Calculated properties

We ran DFT (PBEsol) on a lone chlorine adatom on monolayer WSe<sub>2</sub> (remark: the same calculation in r2SCAN+rVV10 missed its lab check on barriers) and found that its E<sub>a</sub> for hopping along the fast-diffusion direction is 0.050 eV.